Compound  Case  Method  Remark  per-bond log10 TST rate (rate in s⁻¹) for 1 M etchant at T = 80 °C
the aqueous cleavage of the Si-N bond of SiCl(OH)2-NHSiH3 (a cluster model of nitride with leftover Cl) by F⁻  3 further explicit waters, etchant at 1 mol/L, associative path  r²SCAN-D4/SMD//B3LYP-D4  this method missed its lab check; the change with temperature is unreliable; a lower path may exist; ωB97M-V's Si-N barriers are far below those from measured etch rates  1.8
aqueous cleavage of the Si-N bond of Si(OSi(OH)3)(OH)2-NHSiH3 (a cluster model of nitride with silica on it) by OH⁻  3 additional explicit H₂O, etchant at 1 mol L⁻¹, associative reaction path  ωB97M-V/C-PCM//B3LYP-D4  this method missed its lab check; the change with temperature is unreliable; ωB97M-V's Si-N barriers are far below those from measured etch rates  4.3